marcasite NaO2 | DFT-r2SCAN | E_f -0.86 eV/atom; vs expt.: NaO2 (Fm-3m): formation enthalpy = -61.9 kcal/mol (single crystal, 298.16 K)
LiMg2MnO4 (P4/mmm) | r2SCAN+U | E_f -2.54 eV/atom
Na2OsNbO6 (C2/m) | DFT-r2SCAN | E_f -2.09 eV/atom
CoFe2S4 (Fd-3m) | DFT-PBE | E_f -0.41 eV/atom
Ca3AlSb3 (Pnma) | r2SCAN+rVV10 | E_f -0.99 eV/atom
HBO (Pca21) | DFT-r2SCAN | E_f -1.42 eV/atom; vs expt.: B3O3H3 (boroxin): formation enthalpy = -1262 kJ/mol (298 K)
BaSr2WO6 (F-43m) | DFT-r2SCAN | E_f -2.91 eV/atom
Rb(HF)F·H2O (Pc) | DFT-r2SCAN | E_f -1.79 eV/atom
Ni2Si (Pnma) | DFT-r2SCAN | E_f -0.53 eV/atom; vs expt.: formation enthalpy = -132 kJ/mol (anti-PbCl2 type, low-temperature form, 298 K)
K2NiMnCl6 (P21/m) | r2SCAN+U+rVV10 | E_f -1.71 eV/atom
Ag3Mn2O8 (C2/m) | DFT-r2SCAN | E_f -0.92 eV/atom
Lu3InO6 (Cmc21) | DFT-r2SCAN | E_f -3.28 eV/atom
CsCuPdF5 (Imma) | DFT-r2SCAN | E_f -2.01 eV/atom
PbS (Pnma) | r2SCAN+rVV10 | E_f -0.66 eV/atom; vs expt.: PbS (Fm-3m): formation enthalpy = -100 kJ/mol (298 K)
CaNi2Ge2 (I4/mmm) | DFT-r2SCAN | E_f -0.56 eV/atom
ThCl2F2 (C2/m) | r2SCAN+rVV10 | E_f -3.52 eV/atom